Simulation summary

Formula & Space group & Case & Functional & Remark & Result \\
\hline
antiperovskite tetrairon mononitride & - & (110) surface plane, 2 Fe termination above Fe2N & r²SCAN & - & work function Φ 3.95 eV \\
tetragonal UPtGa5 & P4/mmm & (112) surface plane, 2 Ga termination above UPtGa & r²SCAN & - & magnetic moment within the atomic spheres of the uppermost U atoms 2.44 μ_B \\
monoclinic BaAl2Ge2O8 & C2/c & Al-on-Ge antisite, Wyckoff position 8f (0.14, 0.07, 0.89) & r2SCAN with HSE06 band edges & further charges may be stable & ZPL (e⁻ capture at q = 0) 4.23 eV; relaxation energy for electron capture in charge state 0 1.49 eV; average phonon energy for electron capture in charge state 0 65 meV; classical barrier for nonradiative electron capture in the 0 charge state 1.26 eV; vertical emission energy for radiative electron capture by the 0 state 2.74 eV; 300 K emission peak width (FWHM) for capture of a CBM electron by the 0 charge state 0.79 eV \\
HfZrO4 & Pc & La on Hf's site next to Sr on Hf's site, an ordered alloy & HSE & the host may rearrange around La_Hf–Sr_Hf(+2); the host may rearrange around La_Hf(+1); the host may rearrange around Sr_Hf(+1) & pairing energy ((La_Hf-Sr_Hf)[+2] from La_Hf[+1] + Sr_Hf[+1], energy cost of separating the pair) 0.04 eV \\
low quartz (silicon(IV) oxide) & - & Na interstitial defect & HSE & the host may rearrange around Na_i(-1); shallow levels aren't counted & minimum stable defect charge q -1 e \\
tetragonal Sr3Ti2O5F4 & I4/mmm & (100) surface plane, Sr3Ti2O5F4 termination above Sr3Ti2O5F4, from the bulk band edges & r²SCAN & - & VBM depth below vacuum 5.34 eV \\
orthorhombic TiNiSi & Pnma & (100) surface, ending in Ni over Si & r²SCAN & - & work function Φ 4.89 eV \\
C40 niobium disilicide & - & single arsenic impurity atom & r²SCAN & it replaces Si & solution energy at the solubility limit 0.66 eV; change in volume on solute incorporation 2.1 Å³ per solute atom \\
monoclinic AgVTeO5 & P21/c & (001) surface plane, half a layer of O termination above Te, Ag, O, O, O, V, half a layer of O and 2 O & r²SCAN & - & calculated energy gap at the surface 2.39 eV \\
cubic boron monoarsenide & - & complex formed by a missing B atom and a substitutional Be impurity at the B site & r²SCAN & - & pairing energy ((Be_B-v_B)[−1] from Be_B[−1] + v_B[0], energy cost of separating the pair) 0.22 eV; pairing energy ((Be_B-v_B)[−2] from Be_B[−1] + v_B[−1], energy cost of separating the pair) -0.14 eV; pairing energy ((Be_B-v_B)[−3] from Be_B[−1] + v_B[−2], energy cost of separating the pair) -0.53 eV \\
hexagonal LaCo3Ga2 & P6/mmm & (10-10) surface plane, half a layer of Co termination above Co & r²SCAN & - & magnetic moment within the atomic spheres of the uppermost Co atoms 1.83 μ_B \\
CuInxSc1−xO2 (x = 0.367) & R-3m & randomly mixed alloy & HSE & - & calculated band gap with SOC 2.93 eV; calculated minimum direct band gap over the sampled k-points 3.97 eV; calculated bandgap bowing coefficient b 1.20 eV \\